First-principles data

DFT (PBEsol) run on Zr-Mo compound ZrMo (space group No. 129) finished: phonon-limited resistivity at 300 K = 20.6 μΩ cm
DFT (PBEsol) run on strontium lead fluoride (SrPbF₄) (space group No. 166) finished: long-wavelength refractive index (mean over directions) = 1.684, birefringence (extraordinary less ordinary index) = -0.016
BEEF-vdW run on Ti4Pd3PtGe4 (space group P-43m) finished: bulk modulus = 128 GPa
PET-OMAD-S+D3(BJ) (machine-learned potential) run on YHSe₂ (space group No. 11) finished: shear modulus (Hill average) = 16.25 GPa, Young's modulus (Hill average) = 41.72 GPa, Poisson's ratio (Hill average) = 0.283
PBEsol+D3(BJ) run on Sb4SSe3Te2 (space group R3m) finished: electron effective mass = 0.20 electron masses
vdW-DF3-opt2 run on niobium molybdenum nitride (NbMoN) (space group No. 129), -2% (001) biaxial strain finished: volume = 12.0 Å³ per atom
DFT (PBEsol) run on ScInGa2N4 (space group R-3m), -2.4% biaxial strain in the (0001) plane finished: strain normal to the (0001) plane = 1.148 %
r2SCAN meta-GGA run on MnK₂F₂Cl₄ (space group No. 139) (remark: doubtful) finished: hole mass (harmonic mean over directions) = 1.299 m_e
r2SCAN meta-GGA run on NaInRuH6 (space group P312) finished: lowest optical phonon at the zone centre (negative if imaginary) = 108.8 cm⁻¹, mean electronic relative permittivity = 4.399, long-wavelength refractive index (mean over directions) = 2.098, birefringence (extraordinary less ordinary index) = -0.553
r2SCAN+D3(BJ) run on SnHf₂SSe₅ (space group No. 8), +3% [010] uniaxial strain finished: lowest optical phonon at the zone centre (negative if imaginary) = 46.52 cm⁻¹
MACE-MPA-0 (machine-learned potential) run on CGe₂Si₅ (space group No. 156), +1.5% shear, axes [11-20] and [1-100] (remark: without LO-TO splitting) finished: highest zone-center phonon = 474 cm⁻¹
DFT-LDA run on TlYSTe (space group No. 160) finished: hole mass (harmonic mean over directions) = 0.254 m_e, shear modulus (Hill average) = 20.00 GPa, Young's modulus (Hill average) = 51.87 GPa, elastic constant C11 = 73.66 GPa, elastic constant C12 = 28.41 GPa